With DFT (PBEsol), we obtain for a neutral Cu vacancy (site 1 of 3) in Ba2Cu4SnSb3 in P-4m2 (30-atom cell) a density of states within about 0.4 eV of the Fermi level of 0.374 states/eV per atom.